formula & symmetry & functional & calculated E_gap [eV] \\
\hline
La5ScP6 & No. 12 & HSE06 hybrid DFT & 0.00 \\